Sb2SSeTe in R3m, neutral selenium-on-antimony antisite (6-fold site), 35-atom cell, chemical potentials of the pure elements / PET-OMat-S+D3(BJ) (machine-learned potential) / defect formation energy 1.34 eV